Calculated properties

With DFT (PBEsol), we obtain for a neutral Pd vacancy (site 2 of 2) in rhombohedral PtPd4Se8 (R-3m, no. 166) (52-atom cell) a density of states within about 0.4 eV of the Fermi level of 0.457 states/eV per atom.
Calculations on a neutral Si vacancy in tetragonal ordered PtNiGe0.5Si0.5 (P4mm, no. 99) (24-atom cell) with DFT (r2SCAN) yield a density of states within about 0.4 eV of the Fermi level of 0.440 states/eV per atom.
Calculations on monoclinic La3Ni7Cu2 (C2/m, no. 12) with DFT (r2SCAN) yield a lattice constant a of 8.786 Å, a lattice constant b of 5.077 Å and a lattice constant c of 8.749 Å.
With DFT (LDA), we obtain for orthorhombic In4B4P2Sb3As3 (Fmm2, no. 42) (remark: doubtful: it includes the strain energy of another functional's geometry) a formation energy of 0.22 eV per atom.